First-principles data

compound & system & theory & remark & log10 of the uptake rate on bare Si over that on dried SiO2 (400 °C) \\
\hline
bare Si(100), with buckled dimers (p(2×2)) versus dried amorphous SiO2, with strained, exposed Si and 1.4 free OH per nm² & initial uptake of methylsilane with no inhibitor, precursor partial pressure 10 Pa & transition-state theory on HSE06-D3(BJ)//r2SCAN+rVV10 (no better than guessing on published processes) & r2SCAN+rVV10 missed its lab check on sticking probabilities; first steps on ideal surfaces, not a film's selectivity; one patch of a glass that a learned potential made; the slab has a lower form; this approach missed its lab check on selectivity; uptake on bare Si may be too low & 3.2 \\